[r2SCAN meta-GGA] monoclinic Ca3CuGe3 (#12): reflectance (450 nm) = 47 %, reflectance (550 nm) = 45 %, reflectance (633 nm) = 41 %, reflectance (650 nm) = 40 %
[r2SCAN meta-GGA] tetragonal Ni8In2P (#123): reflectance (450 nm) = 50 %, reflectance (550 nm) = 60 %, reflectance (633 nm) = 64 %, reflectance (650 nm) = 65 %
[r2SCAN meta-GGA] CuGe2P3 (Imm2): reflectance (450 nm) = 45 %, reflectance (550 nm) = 43 %, reflectance (633 nm) = 43 %, reflectance (650 nm) = 42 %
[r2SCAN meta-GGA] Sr2Ta2O5N (P4/mmm): reflectance (450 nm) = 9 %, reflectance (550 nm) = 6 %, reflectance (633 nm) = 3 %, reflectance (650 nm) = 5 %
[r2SCAN meta-GGA] tetragonal Y2PdPt4Al3 (#115): reflectance (450 nm) = 46 %, reflectance (550 nm) = 54 %, reflectance (633 nm) = 57 %, reflectance (650 nm) = 57 %
[r²SCAN+rVV10] monoclinic Ca2InSbAs (#11): reflectance (450 nm) = 38 %, reflectance (550 nm) = 42 %, reflectance (633 nm) = 48 %, reflectance (650 nm) = 49 %
[r2SCAN meta-GGA] tetragonal Ca5Ag2Au (#140): reflectance (450 nm) = 64 %, reflectance (550 nm) = 70 %, reflectance (633 nm) = 73 %, reflectance (650 nm) = 73 %
[r2SCAN meta-GGA] rhombohedral Y2Zr3Zn2 (#160): reflectance (450 nm) = 56 %, reflectance (550 nm) = 59 %, reflectance (633 nm) = 58 %, reflectance (650 nm) = 58 %
[r2SCAN meta-GGA] orthorhombic AgAu5Zn2 (#55): reflectance (450 nm) = 50 %, reflectance (550 nm) = 60 %, reflectance (633 nm) = 82 %, reflectance (650 nm) = 84 %
[r2SCAN meta-GGA] hexagonal GdZrAu2Ga2 (#187): reflectance (450 nm) = 49 %, reflectance (550 nm) = 50 %, reflectance (633 nm) = 52 %, reflectance (650 nm) = 52 %
[r2SCAN meta-GGA] Sr2MgReO6 (I4/m): reflectance (450 nm) = 18 %, reflectance (550 nm) = 14 %, reflectance (633 nm) = 12 %, reflectance (650 nm) = 11 %
[r2SCAN meta-GGA] Mg4AgAu5 (P4/mmm): reflectance (450 nm) = 84 %, reflectance (550 nm) = 85 %, reflectance (633 nm) = 85 %, reflectance (650 nm) = 86 %
[r2SCAN meta-GGA] trigonal Sc2Ni3PtGa2 (#156): reflectance (450 nm) = 47 %, reflectance (550 nm) = 50 %, reflectance (633 nm) = 56 %, reflectance (650 nm) = 58 %
[r2SCAN meta-GGA] orthorhombic BaPt2Ge2 (#63): reflectance (450 nm) = 40 %, reflectance (550 nm) = 48 %, reflectance (633 nm) = 52 %, reflectance (650 nm) = 52 %
[r2SCAN meta-GGA] rhombohedral Y4Pt2Zn (#166): reflectance (450 nm) = 30 %, reflectance (550 nm) = 47 %, reflectance (633 nm) = 58 %, reflectance (650 nm) = 59 %
[r2SCAN meta-GGA] tetragonal Ti3RuPd4 (#123): reflectance (450 nm) = 56 %, reflectance (550 nm) = 52 %, reflectance (633 nm) = 52 %, reflectance (650 nm) = 52 %
[r2SCAN meta-GGA] tetragonal Sc2Ru (#139): reflectance (450 nm) = 41 %, reflectance (550 nm) = 42 %, reflectance (633 nm) = 47 %, reflectance (650 nm) = 49 %
[r2SCAN meta-GGA] L21 Co2CrIn: reflectance (450 nm) = 48 %, reflectance (550 nm) = 50 %, reflectance (633 nm) = 50 %, reflectance (650 nm) = 50 %
[r2SCAN meta-GGA] hexagonal IrB3 (#194): reflectance (450 nm) = 31 %, reflectance (550 nm) = 41 %, reflectance (633 nm) = 49 %, reflectance (650 nm) = 50 %
[r2SCAN meta-GGA] tetragonal TaV2Ru3 (#123): reflectance (450 nm) = 65 %, reflectance (550 nm) = 63 %, reflectance (633 nm) = 62 %, reflectance (650 nm) = 61 %
[r2SCAN meta-GGA] tetragonal Ca2PdZn3Ga4 (#115): reflectance (450 nm) = 51 %, reflectance (550 nm) = 66 %, reflectance (633 nm) = 74 %, reflectance (650 nm) = 75 %
[r2SCAN meta-GGA] tetragonal FeNiPt2 (#123): reflectance (450 nm) = 65 %, reflectance (550 nm) = 65 %, reflectance (633 nm) = 64 %, reflectance (650 nm) = 64 %
[r2SCAN meta-GGA] SrCaAu2 (P4/mmm): reflectance (450 nm) = 31 %, reflectance (550 nm) = 31 %, reflectance (633 nm) = 58 %, reflectance (650 nm) = 61 %
[r2SCAN meta-GGA] Hf6PdSb2 (P-62m): reflectance (450 nm) = 50 %, reflectance (550 nm) = 52 %, reflectance (633 nm) = 57 %, reflectance (650 nm) = 58 %